## monoclinic Ba1 O6 Ti1 U1(001) (P21/c, #14), terminated by O over TiO
r²SCAN results
out-of-plane displacement of outer oxygen atoms (positive away from the slab centre): -0.17 angstrom

## spinel zinc rhodium oxide, H in an interstitial position
DD-RSH-CAM results
(+1/0) thermodynamic transition level above the valence band edge: 2.22 eV
donor ionization energy (+1/0): 1.47 eV
acceptor ionization energy (0/-1): 3.33 eV
(0/-1) thermodynamic transition level below the conduction band edge: 0.35 eV

## rhombohedral Cd1 Mg1 Se2 (R3m, #160), substitutional Dy impurity at the Cd site, defect formation energy minimized over growth conditions
r2SCAN+rVV10 with HSE06 band edges results
defect formation energy of the +1 charge state for EF at the valence band edge: -0.49 eV
defect formation energy of the 0 charge state for EF at the valence band edge: 1.78 eV
defect formation energy of the -1 charge state for EF at the valence band edge: 4.83 eV

## anatase titania (I41/amd, #141), Nb-Y pair (Nb_Ti–Y_Ti)
HSE06 results
binding energy (isolated defects minus complex) for Nb_Ti⁺¹ + Y_Ti⁰ -> (Nb_Ti–Y_Ti)⁺¹: 0.03 eV
binding energy (isolated defects minus complex) for Nb_Ti⁺¹ + Y_Ti⁻¹ -> (Nb_Ti–Y_Ti)⁰: 0.09 eV

## SrIr2 (Fd-3m), (100) surface, ending in Sr over 2 Ir
r²SCAN results
work function: 2.44 eV

## germanium, P-Sb pair (P_Ge–Sb_Ge)
r²SCAN results
binding energy (isolated defects minus complex) for P_Ge⁺¹ + Sb_Ge⁺¹ -> (P_Ge–Sb_Ge)⁺²: -0.41 eV

## monoclinic SRO(001) (P21/m, #11), terminated by O over Sr
r²SCAN results
site-projected magnetic moment of the outermost O atoms: 0.52 μ_B
site-projected magnetic moment of the outermost Ru atoms: 0.81 μ_B

## Cr3AlB4 (Pmmm), (001) surface, ending in Al over Cr
r²SCAN results
work function: 4.00 eV